Computed values

An O atom (neighbours Ga at 1.89 Å (which has 4 O), In at 2.15 Å (6 O), In at 2.30 Å (5 O), In at 2.37 Å (4 O); 2.45 Å from the defect) at interstitial H (charge -1; as H on metal; nearest metals In at 1.9 Å, In at 1.9 Å, Zn at 2.9 Å, Ga at 3.1 Å and Zn at 3.7 Å) in non-crystalline InGaZnO₄ formed by cooling at 270 kelvin per picosecond was studied in LAK ΔSCF on r2SCAN geometries (remark: not checked against measurements; a learned potential made the glass; usually not the lowest form at this charge; without the cell's charged background, about 0.2 eV higher per unit of positive charge), where its core-level O 1s binding-energy shift (relative to its element's mean in the defect-free film) equals -0.34 eV.

An O atom (neighbours In at 2.11 Å (which has 5 O), In at 2.22 Å (6 O), In at 2.23 Å (6 O), In at 2.26 Å (6 O)) in In₂O₃ in the amorphous state (undefected host, quenched structure no. 1) was studied in r2SCAN ΔSCF (remark: not checked against measurements; a learned potential made the glass), where its core-level O 1s binding-energy shift (relative to its element's mean in the defect-free film) equals -0.07 eV.

Within PBEsol ΔSCF on r2SCAN+rVV10 geometries, an O atom (in C6H19N3OTa; bonded to H and Ta; accepting 2 H bonds from O, donating an H bond to O) of the adsorbed product of the step O-Ta(NMe2)4* + H2O → O-Ta(NMe2)3(OH)* + HNMe2 (earlier: Ta(NMe2)5 binds at O-H and loses NMe2 as HNMe2) on hydroxylated α-cristobalite SiO₂(101) (single silanols, 4.9 OH/nm²) (adsorbed at a surface density of 0.61 × 10¹⁴ per cm²) (remark: not checked against measurements; the product may have lower forms) is found to have a core-level O 1s binding-energy shift (relative to O bonded to 2 H in gaseous H2O) of -3.04 eV.

A Br dopant on an O site in monoclinic HfO₂ (P2₁/c) (charge +3, on the O site with 3 Hf at 2.04 to 2.14 Å, atom: O with 1 Br at 2.00 Å and 3 Hf at 2.16 to 2.31 Å, 2.0 Å from the defect) was studied in PBEsol ΔSCF on r2SCAN geometries (remark: such values missed their lab check), where its core-level O 1s binding-energy shift (relative to the same site in the perfect crystal) equals 1.34 eV and its core-level O 1s binding-energy shift (relative to the mean over O's sites in the perfect crystal) equals 1.10 eV.

Within PBEsol ΔSCF on HSE06 geometries, an O atom (bonded to 1 Si at 1.60 Å and 1 Hf at 1.94 Å with an angle of 142°; 3.3 Å from the defect's centre; 1.3 Å into the amorphous SiO2 from the SiO2/HfO2 interface nearest the channel's lower face) at interstitial H (charge -1; 2.3 Å into the amorphous SiO2 from the SiO2/HfO2 interface nearest the channel's lower face) in a stack of HfO2/SiO2 on Si(110) (remark: atoms' shifts narrowly missed their lab check; one small model of the interface; a bond of the stack has broken) is found to have a core-level O 1s binding-energy shift (relative to the same atom without the defect) of -0.10 eV, an initial-state part of the O 1s shift (relative to the same atom without the defect) of -0.08 eV and a final-state (screening) part of the O 1s shift (relative to the same atom without the defect) of -0.02 eV.

Within LAK ΔSCF on r2SCAN geometries, the O atom (of those within 4 Å) whose 1s level changes most at interstitial H (charge -1) in amorphous In-Ga-Zn-O (In:Ga:Zn = 10:1:1) (remark: not checked against measurements; a learned potential made the glass; without the cell's charged background, about 0.2 eV higher per unit of positive charge; some sites include a lasting rearrangement of the glass; most sites probably have a lower form) is found to have a core-level O 1s binding-energy shift (relative to its element's mean in the defect-free film, mean over 15 sites) of -0.13 eV, a core-level O 1s binding-energy shift (relative to its element's mean in the defect-free film, lowest of 15 sites) of -0.87 eV, a core-level O 1s binding-energy shift (relative to its element's mean in the defect-free film, highest of 15 sites) of 0.78 eV, a core-level O 1s binding-energy shift (relative to its element's mean in the defect-free film, mean over the 6 sites where it's bonded to 3 In) of -0.55 eV, a core-level O 1s binding-energy shift (relative to its element's mean in the defect-free film, mean over the 4 sites where it's bonded to 3 In and 1 Ga) of 0.20 eV and a core-level O 1s binding-energy shift (relative to its element's mean in the defect-free film, mean over the 3 sites where it's bonded to 4 In) of 0.22 eV.

Within HSE06 ΔSCF, an O atom (bonded to 1 H at 1.00 Å and 2 Al at 1.77 to 1.80 Å; bonded to the added H; 1.2 Å into the amorphous Al2O3 from the interface) at interstitial H (charge +1; 0.4 Å into the amorphous Al2O3 from the interface) in a stack of amorphous Al2O3 on amorphous SiO2 (remark: atoms' shifts narrowly missed their lab check; one small model of the interface) is found to have a core-level O 1s binding-energy shift (relative to the mean line inside the amorphous Al2O3 without the defect) of 2.65 eV.

Within PBEsol ΔSCF on HSE06 geometries, an O atom (bonded to 2 Si at 1.59 to 1.60 Å with an angle of 144°; 3.7 Å into the amorphous SiO2 from the interface) in a stack of Si(110)–SiO₂ interface model 2 (remark: atoms' shifts narrowly missed their lab check; one small model of the interface) is found to have a core-level O 1s binding-energy shift (relative to the mean line inside the amorphous SiO2) of -0.16 eV, an initial-state part of the O 1s shift (relative to the mean line inside the amorphous SiO2) of -0.27 eV and a final-state (screening) part of the O 1s shift (relative to the mean line inside the amorphous SiO2) of 0.11 eV.

An O atom (neighbours Ga at 1.81 Å (which has 4 O), Zn at 1.91 Å (4 O), Zn at 1.94 Å (4 O); 3.72 Å from the defect) at an O vacancy holding one H (charge +1; as H on metal; the missing O was bonded to 2 Ga and 1 Zn; nearest metals Ga at 1.7 Å, Zn at 2.9 Å, Ga at 3.0 Å, Zn at 3.4 Å and Zn at 3.4 Å) in amorphous Ga-Zn oxide (Ga:Zn = 1:2) was studied in LAK ΔSCF on r2SCAN geometries (remark: not checked against measurements; a learned potential made the glass; without the cell's charged background, about 0.2 eV higher per unit of positive charge), where its core-level O 1s binding-energy shift (relative to its element's mean in the defect-free film) equals 0.14 eV.

An O atom (in HO2; bonded to H and O, and to Zr of the surface) of reacted H2O2 (split into HO2 (on Zr) and H (on O)) on clean monoclinic ZrO₂(1̄11) slab (adsorbed at a surface density of 0.75 × 10¹⁴ per cm²) was studied in HSE06 ΔSCF on r2SCAN+rVV10 geometries (remark: not checked against measurements; other products may be lower; less sure, as electrons probably drifted into a level that the hole pulls down), where its core-level O 1s binding-energy shift (relative to O bonded to H and O in gaseous H2O2) equals -2.27 eV.

Within r2SCAN ΔSCF on HSE06 geometries, an O atom (bonded to 2 Hf at 2.04 to 2.05 Å and 1 La at 2.29 Å; bonded to the added La; 2.0 Å into the monoclinic HfO2 from the interface) at an O vacancy with 2 La in place of 2 Hf beside it (charge -1; spin moment 1 μB; 0.9 Å into the monoclinic HfO2 from the interface) in a stack of monoclinic HfO2(001) on amorphous SiO2 (remark: atoms' shifts narrowly missed their lab check; one small model of the interface; the mean of any spin-split line; includes a wider rearrangement of the stack) is found to have a core-level O 1s binding-energy shift (relative to the same atom without the defect) of -0.46 eV.

Within r2SCAN ΔSCF on r2SCAN+rVV10 geometries, an O atom (bonded to H and C, and to Ru of the surface; donating an H bond to O) of intact adsorbed hexafluoroacetylacetone (enol) on Ru(0001) (clean surface) (adsorbed at a surface density of 0.99 × 10¹⁴ per cm²) (remark: not checked against measurements) is found to have a core-level O 1s binding-energy shift (relative to O bonded to H and C in gaseous Hhfac, after adding the adsorbate-free surface's work function) of -3.04 eV, an initial-state part of the O 1s shift (relative to O bonded to H and C in gaseous Hhfac, after adding the adsorbate-free surface's work function) of -0.14 eV and a final-state (screening) part of the O 1s shift (relative to O bonded to H and C in gaseous Hhfac, after adding the adsorbate-free surface's work function) of -2.90 eV.

An O atom (bonded to 1 Ti at 1.83 Å and 2 Hf at 2.07 to 2.10 Å; 2.8 Å from the defect's centre; 1.8 Å into the amorphous HfO2 from the electrode's outer plane) at interstitial O (1.8 Å into the amorphous HfO2 from the electrode's outer plane) in a stack of amorphous HfO2 between TiN(001) electrodes with 5.2 more O per nm² was studied in LAK ΔSCF on r2SCAN geometries (remark: atoms' shifts narrowly missed their lab check; one small model of the interface; the stack has a lower, rebuilt form; includes a wider rearrangement of the stack; atoms move off their sites; the shift's zero is unsure by a few tenths of an eV), where its core-level O 1s binding-energy shift (relative to the mean line 3 to 5.5 Å from the metal in the amorphous HfO2 without the defect) equals -0.40 eV.